When NaCdAs in P6̄2m is calculated with r2SCAN meta-GGA, the relative energy of the half-Heusler form is -23 meV per atom.